Calculated properties

DFT-HSE06 predicts that hexagonal LaRu$_2$Ga$_3$ (P6/mmm, hexagonal) (remark: without LO-TO splitting) has a top zone-centre optical mode of 262 cm⁻¹.

DFT-HSE06 gives orthorhombic MnCo$_2$Sn$_3$ (Cmmm, orthorhombic) (remark: doubtful: it relaxed to a cell whose proportions differ from the given one's by over 8%) a computed energy gap of 0.00 eV.

PET-OMat-S (machine-learned potential) predicts that rhombohedral CGeSi$_3$ (R3m, rhombohedral) has a volume per atom of 16.7 Å3/atom.

DFT-PBEsol predicts that tetragonal ordered PtS$_{0.5}$Se$_{0.5}$ (P$\bar{4}$m2, tetragonal) has an incompressibility of 133 GPa.

BEEF-vdW gives trigonal ordered In$_{0.5}$Ga$_{0.25}$Al$_{0.25}$P (P3m1, trigonal) a formation energy of -0.34 eV/atom.

DFT-HSE06 predicts that monoclinic TlSbF$_4$ (C2, monoclinic) has a lattice parameter a of 7.867 angstrom, a unit-cell edge length b of 5.241 angstrom, a cell length c of 6.599 angstrom, a mass density of 5.100 g/cc, an average nearest-neighbor distance of 2.111 angstrom and an interaxial angle β in the conventional cell of 105.7 degrees.

DFT-HSE06 predicts that rhombohedral InCrO$_2$ (R$\bar{3}$m, rhombohedral) has a volume per atom of 12.6 Å3/atom.

DFT-HSE06 predicts that Zn3BiClI2 (Pm) has a computed direct gap E$_g$,dir of 0.805 eV and a harmonic mean of the directional hole effective masses of 0.174 m₀.